Calculated properties

r²SCAN+rVV10 run on Mo (110), bare, HfCl4 adsorbed on a full inhibitor layer of acetylacetone (enol) (bound by Hacac → C5H7O2* + ½ H2; 3.3 per nm²), less one molecule per cell,, supercell area of 1.54 nm² finished: shortest distance from the molecule's Hf to the surface's Mo = 3.10 angstrom, shortest distance from the molecule's Cl to the surface's Mo = 2.50 angstrom, d_min(Hf_molecule–O_inhibitor) = 2.18 angstrom, z-position of the precursor Hf relative to the top heavy atom of the undisturbed layer = -0.2 angstrom, Bader net charge of the adsorbate = -0.30 e